Computed values

Task: estimate the r2SCAN result for tetragonal Sc3Ru2Ag (No. 123).
Answer: Sc 3d electron count per atom (filled states) 1.8, E_F-referenced center of mass of the occupied Sc 3d partial DOS -1.97 eV, Ru 4d electron count per atom (filled states) 7.6, E_F-referenced center of mass of the occupied Ru 4d partial DOS -2.02 eV, Ag 4d electron count per atom (filled states) 9.8 and E_F-referenced center of mass of the occupied Ag 4d partial DOS -5.40 eV

Task: estimate the r2SCAN+rVV10 result for monoclinic Ge(BF4)2 (No. 12).
Answer: energy separation between the two highest valence bands 0.81 eV

Q: What does r2SCAN give for cubic PrCr2Al20 (No. 227)?
A: The λ_dip (reflectance) is 420 nm and the reflectance at the local minimum of the reflection spectrum is 63 %.

Q: What does r2SCAN give for monoclinic Pt3AgP (No. 12)?
A: The Pt 5d PDOS at E_F (states/eV/Pt atom) is 0.25, the Ag 4d PDOS at E_F (states/eV/Ag atom) is 0.038 and the P 3p PDOS at E_F (states/eV/P atom) is 0.29.

Q: What does r2SCAN give for tetragonal YRh2Ga2 (No. 129)?
A: The shear modulus G is 29.8 GPa, the elastic modulus (E) is 83.4 GPa, the Poisson's ratio σ is 0.40, the D_calc is 8.13 g/cc, the B is 137 GPa and the A^U is 0.19.

Task: estimate the r2SCAN result for ZrFe3 (P63/mmc).
Answer: Drude plasma energy ħΩ_p 2.95 eV, rms band velocity at the Fermi level 3.08 ×10⁵ m/s, bulk resistivity × electron mean free path 18.6 ×10⁻¹⁶ Ω m², minimum plasma frequency 2.92 eV, Drude plasma energy (maximum over directions) 2.96 eV and best-axis ρλ 18.2 ×10⁻¹⁶ Ω m²

Q: What does r2SCAN give for monoclinic K2Pt(NO2)4Br2 (No. 14)?
A: The B/G is 1.75, the longitudinal wave speed c_L is 3.04 km s⁻¹, the transverse acoustic velocity is 1.73 km s⁻¹, the v_m is 1.93 km s⁻¹, the θ_D is 223 K and the minimum lattice contribution to the thermal conductivity is 0.55 W/(m K).

Q: What does r2SCAN give for the 193Ir Mössbauer spectrum of tetragonal Ba11Ir4O24 (No. 88)?
A: The average isomer shift relative to Ir metal is 1.30 mm/s.